GGA-PBEsol gives Ti2TaVSi4 (Pmmm) (-1.2% uniaxial strain along [100]) a volume of 14.0 Å³ per atom.
GGA-PBEsol gives LiAuRe2O8 (I-4, #82) an electron effective mass of 0.72 electron masses.
PET-OMat-S (machine-learned potential) gives ordered Ge0.5Sn0.5Se0.25Te0.75 (P4/mmm, #123) a formation energy of -0.19 eV per atom.
GGA-PBEsol predicts that TiGeSi (C2/c, #15) has a shortest distance from Si to its first shell of neighbours of 2.557 Å and a longest distance from Si to its first shell of neighbours of 2.825 Å.